Formula & Space group & Theory & Density [g/cm³] & Mean distance to the nearest neighbour [Å] & Lattice constant a [Å] & Lattice constant c [Å] & Mean distance from the Al site to its 6 nearest neighbours [Å] \\
\hline
Al$_{4}$Se$_{3}$ & R$\bar{3}$m & rev-vdW-DF2 & 4.057 & 2.714 & 3.746 & 34.84 & 2.730 \\